First-principles data

1. InGa3AlN5 (R3m), -1.6% biaxial strain in the (0001) plane: HISS mean atomic volume 11 A^3/atom
2. ZnRh₂NiC (P4/mmm): r2SCAN meta-GGA mean atomic volume 12 A^3/atom
3. Cd2Be2S3Se (Amm2), at 2.5 GPa: optB86b-vdW mean atomic volume 19 A^3/atom
4. SnPbGe₁₀ (Cm): r2SCAN meta-GGA mean atomic volume 25 A^3/atom
5. SrMgAsH (P3m1): revTPSS mean atomic volume 20 A^3/atom
6. Ir₃PtGe₄ (P4/mmm): GGA-PBEsol mean atomic volume 15 A^3/atom
7. ordered W₀.₂₅Mo₀.₇₅N (P3m1): MS0 mean atomic volume 12 A^3/atom
8. K2AgIrCl6 (P-3m1), -0.5% uniaxial strain along [1-100]: MACE-MPA-0 (machine-learned potential) mean atomic volume 29 A^3/atom
9. TiSiC₂ (P3m1), P = 6 GPa: PET-OMat-S (machine-learned potential) mean atomic volume 11 A^3/atom
10. Zr₂CN (Pnnm): GGA-PBEsol mean atomic volume 12 A^3/atom
11. NiAs-type TiAs, P = 4 GPa: GGA-PBEsol mean atomic volume 17 A^3/atom
12. InGaSe₃ (P6₃/mmc): MACE-MPA-0 (machine-learned potential) mean atomic volume 26 A^3/atom